According to r2SCAN+rVV10, Pca2₁ HfO2 with 3.12% Be on cation sites, compensated by vacancies on 1.56% of O sites (relaxed lattice parameters and positions (zero stress), one Hf31BeO63 SQS, no configurational averaging) has a mean static relative permittivity at constant strain of 20.9, a static dielectric constant along the long a axis at fixed strain of 18.4, a strain-clamped static dielectric constant εbb of 22.6 and a static dielectric constant along the polar c axis at fixed strain of 21.7.

At the DFT (LDA) level, Pca2₁ ZrO2 with 6.25% Mn on cation sites, compensated by vacancies on 3.12% of O sites (relaxed lattice parameters and positions (zero stress), one Zr30Mn2O62 SQS, no configurational averaging) shows a mean static relative permittivity at constant strain of 24.7, a static dielectric constant along the long a axis at fixed strain of 21.0, a strain-clamped static dielectric constant εbb of 25.6 and a static dielectric constant along the polar c axis at fixed strain of 27.5.

At the r2SCAN+rVV10 level, monoclinic (P21/c) HfO2 with Al on 6.25% and Ti on 3.12% of cation sites and compensating vacancies on 1.56% of O sites (relaxed lattice parameters and positions (zero stress), one Hf29Al2TiO63 SQS, no configurational averaging) shows a mean static relative permittivity at constant strain of 17.9, a lowest eigenvalue of the clamped static dielectric tensor of 14.6, an intermediate principal value of the clamped static dielectric tensor of 18.4 and a largest principal low-frequency dielectric constant, clamped (fixed strain) of 20.8.

According to DFT (LDA), rutile TiO2 ((111) film strained 25% of the way to the lattice of RhO2, space group Cmmm, the ideal rutile cell's axes a ≤ b, single domain at 0 K and fixed strain) (remark: the same calculation in r2SCAN+rVV10 missed its lab check; undoped rutile TiO2 comes out much too soft) has an orientationally averaged static dielectric constant of 247, an out-of-plane ε(0) of 295, an εs along a of 204, a static κ along the b axis of 204 and a static relative permittivity along the c axis of 333.

At the DFT (LDA) level, Pca21-phase ZrO2 with Ge on 6.25% of cation sites, the Ge dopants taking adjacent cation planes normal to the polar phase's c axis in succession (fully relaxed Zr30Ge2O64 supercell) shows a mean static relative permittivity at constant strain of 26.3, a static dielectric constant along the long a axis at fixed strain of 21.4, a strain-clamped static dielectric constant εbb of 28.0 and a static dielectric constant along the polar c axis at fixed strain of 29.5.

At the r2SCAN+rVV10 with PBEsol's Born charges and ε∞ level, rutile TiO2 with 1 Al for Ti and 1 Ta for Ti in 8 formula units (lowest arrangement found, (110) film clamped to the lattice of RuO2, space group Cm, the ideal rutile cell's axes a ≤ b, single domain at 0 K and fixed strain) (remark: this method missed its lab check; for one orientation of the dopants; the cell is polar, so this may be a frozen ferroelectric's response; undoped rutile TiO2 comes out much too soft) shows an orientationally averaged static dielectric constant of 112, an out-of-plane ε(0) of 95.8, an εs along a of 93.2, a static κ along the b axis of 93.2 and a static relative permittivity along the c axis of 149.

At the DFT (r2SCAN) level, oxygen-deficient ferroelectric o-phase Hf0.5Zr0.5O2 (Pca2_1), uncompensated, O-site vacancy fraction 3.12% (relaxed lattice parameters and positions (zero stress), one Hf16Zr16O62 SQS, no configurational averaging) (remark: not checked against measurements) shows a mean static relative permittivity at constant strain of 23.5, a ⟨ε∞⟩ of 5.27, a static dielectric constant along the long a axis at fixed strain of 20.8, a strain-clamped static dielectric constant εbb of 25.5 and a static dielectric constant along the polar c axis at fixed strain of 24.3.

According to DFT (PBEsol), anatase-phase TiO2 in which silicon replaces 3 of the titanium atoms in 8 formula units (one SQS supercell relaxed to zero stress, P2 symmetry, parent anatase axes, a ≤ b, clamped single-domain response at 0 K) (remark: the same calculation in r2SCAN+rVV10 missed its lab check) has an orientationally averaged static dielectric constant of 26.1, an εs along a of 27.8, a static κ along the b axis of 27.8 and a static relative permittivity along the c axis of 22.7.

According to DFT (r2SCAN), monoclinic (P21/c) Hf0.5Zr0.5O2 with La on 12.5% of the cation sites, Si on 6.25% of the cation sites and compensating vacancies on 3.12% of the O sites (stress-free, one quasi-random Hf13Zr13La4Si2O62 cell) has a mean static relative permittivity at constant strain of 20.0, a lowest eigenvalue of the clamped static dielectric tensor of 17.8, an intermediate principal value of the clamped static dielectric tensor of 19.8 and a largest principal low-frequency dielectric constant, clamped (fixed strain) of 22.3.

At the DFT (PBEsol) level, tetragonal (P42/nmc) ZrO2 with Mg on 3.12% of the cation sites and compensating vacancies on 1.56% of the O sites (clamped to the polar phase's (111) plane at 0% biaxial strain, in its own lowest orientation, one quasi-random Zr31MgO63 cell) (remark: the same calculation in r2SCAN+rVV10 missed its lab check) shows a mean static relative permittivity at constant strain of 49.4, a static relative permittivity perpendicular to the film plane, strain held fixed, 4-fold axis inclined about 55° to the normal of 47.7, a lowest eigenvalue of the clamped static dielectric tensor of 20.4, an intermediate principal value of the clamped static dielectric tensor of 63.2 and a largest principal low-frequency dielectric constant, clamped (fixed strain) of 64.5.